DFT results

We ran r2SCAN on a two-dimensional (2D) nanosheet of In6Te3SeS2 and found that its energy of mixing from In2TeSe and In2TeS as such sheets is -1.245 meV/atom.

We ran PBEsol on HfVN2 (P-6m2) and found that its calculated band gap is 0.0 eV.

When PtNiGe(010) (Pmmn, No. 59) (11.0 Å film) is calculated with PBEsol, the mean distance to the nearest neighbour is 2.374 Å, the distance between the film's outermost nuclei is 9.498 Å and the shortest distance between two atoms is 2.326 Å.

We ran SCAN on the (010) surface of SiGe (Imm2) (19.4 Å film, hydrogen-capped) and found that its electron affinity is 3.9 eV.

When rock salt hafnium nitride is calculated with PBEsol, the density of states within about 0.4 eV of the Fermi level is 0.304 states/eV per atom.

We ran SevenNet-l3i5 (machine-learned potential) on the (10-10) surface of MgZnO2 (R-3m) (4.4 Å film) and found that its surface energy is 1.7 J/m².

When BaSrPt2Sb6 (Amm2) is calculated with PBEsol, the calculated band gap is 0.0 eV.

Experimentally, TaC (phase not stated) has a mean surface energy of 1.29 J/m² (1373 K). When B1 tantalum carbide(001) (13.4 Å film) is calculated with RPBE, the surface energy is 1.3 J/m².

When a (11-20) film of Bi (about 12 Å thick, with Sn for the outermost Bi) is calculated with HSE06 (remark: doubtful: this k-mesh is coarse for a metal), the work function is 4.0 eV.

When Ru2FeSi(110) (Fm-3m, No. 225) (6.3 Å film) is calculated with r2SCAN (remark: doubtful: it includes the strain energy of another functional's geometry), the surface energy is 2.5 J/m².

When Ga substituting for Si (next to 6 Co, 1 Ir and 6 Si) in Co3IrSi4 (R3) (1 in 16) is calculated with r2SCAN (remark: doubtful: the moment doesn't fit the electron count, so bands are partly filled on this k-mesh), the net spin moment of the cell is 1.373 μB and the largest spin moment on one atom is 0.322 μB.

We ran Stillinger-Weber (force field) on ordered CdTe0.125S0.375Se0.5 (R3m, No. 160) and found that its shear modulus (Hill average) is 32.43 GPa, its Young's modulus (Hill average) is 81.22 GPa, its elastic constant C11 is 100.6 GPa, its elastic constant C12 is 33.47 GPa, its elastic constant C13 is 29.98 GPa and its elastic constant C33 is 104.0 GPa.

Experiment gives GaAs (F-43m) an ionisation energy of 5.5 eV (photoemission threshold). When the (11-20) surface of wurtzite GaAs (P63mc) (8.1 Å film) is calculated with PBE, the ionization potential is 5.2 eV.

When RuPt(11-20) (P-6m2, No. 187) (9.6 Å film) is calculated with PBEsol, the density of states within about 0.2 eV of the Fermi level is 1.521 states/eV per atom.

We ran PBEsol on a neutral native N interstitial in gallium nitride (R-3m, No. 166) (28-atom cell) (remark: doubtful: the moment doesn't fit the electron count, so bands are partly filled on this k-mesh) and found that its net spin moment of the cell is 0.818 μB and its largest spin moment on one atom is 0.211 μB.

When Si4Ge3C (P-43m, No. 215) is calculated with PBE+D3(BJ), the density of states within about 0.4 eV of the Fermi level is 0.089 states/eV per atom.